Computed values

Formula & Case & Method & Remark & Frozen-atom removal energy (to take neutral Cl far away with every atom frozen) [eV] \\
\hline
Si(100)-2×1 passivated with one OH/H pair per dimer, OH aligned along one side of the row, after OH-to-Cl exchange at 1.7 nm⁻² & recoil ejection of Cl from the surface, T = 0 K, cell area A = 1.18 nm², outward recoil ⊥ surface, Cl bound to 1 surface Si, height −0.10 Å relative to the topmost atom & HSE06 on r²SCAN geometries & the same calculation in r2SCAN missed its lab check on differences between elements' cohesive energies & 4.20 \\